Simulation summary

one Co atom on free-standing graphene with a trivacancy was studied in rev-vdW-DF2 on r2SCAN+rVV10 geometries (remark: the same calculation in r2SCAN+rVV10 missed its lab check), where its E_sheet + E_free atom − E_sheet+atom at the most stable site equals 6.24 eV, its E_TS − E_free atom for penetration through the sheet equals -6.24 eV, its energy change from an adatom on the pristine sheet to the most stable site equals -5.46 eV and its energy of the penetration transition state referenced to the adatom on the pristine sheet equals -5.46 eV.
an isolated Li atom on suspended single-layer h-BN containing a V_B, strained 2% biaxially in tension was studied in HSE06+rVV10 on r2SCAN+rVV10 geometries (remark: the same calculation in r2SCAN+rVV10 missed its lab check), where its E_sheet + E_free atom − E_sheet+atom at the most stable site equals 4.99 eV, its E_TS − E_free atom for penetration through the sheet equals -3.61 eV, its energy change from an adatom on the pristine sheet to the most stable site equals -4.85 eV and its energy of the penetration transition state referenced to the adatom on the pristine sheet equals -3.47 eV.
Within rev-vdW-DF2 on r2SCAN+rVV10 geometries, one Pt atom on free-standing monolayer 1H-WSe2 with two neighbouring empty Se columns (remark: the same calculation in r2SCAN+rVV10 missed its lab check) is found to have an E_sheet + E_free atom − E_sheet+atom at the most stable site of 5.64 eV, an E_TS − E_free atom for penetration through the sheet of -4.82 eV, an energy change from an adatom on the pristine sheet to the most stable site of -2.97 eV and an energy of the penetration transition state referenced to the adatom on the pristine sheet of -2.16 eV.
one Ta atom on free-standing monolayer 1T-HfS2 with one S vacancy in the upper face was studied in RPBE on r2SCAN+rVV10 geometries (remark: the same calculation in r2SCAN+rVV10 missed its lab check), where its E_sheet + E_free atom − E_sheet+atom at the most stable site equals 5.15 eV, its E_TS − E_free atom for penetration through the sheet equals -2.52 eV, its energy change from an adatom on the pristine sheet to the most stable site equals -0.48 eV and its energy of the penetration transition state referenced to the adatom on the pristine sheet equals 2.16 eV.